Calculated properties

Ga substituting for Cu (site 1 of 2) in Cu2ZnGeTe4 in I-4 (1 in 10) was studied in revM06 (remark: doubtful), where its calculated widest gap near the Fermi level equals 1.146 eV and its calculated gap between filled and empty levels equals 1.146 eV.